Simulation summary

formula; symmetry; system; method; remark; highest Γ-point phonon frequency [cm^-1]
Bi1 In4 Sb3; P-43m, No. 215; (001) biaxial strain, ε = +4.5%; LDA+SOC; without LO-TO splitting; 163
Al2 As1 Sb1; P-4m2, No. 115; (001) biaxial strain, ε = -2.4%; DFT (r2SCAN); without LO-TO splitting; 379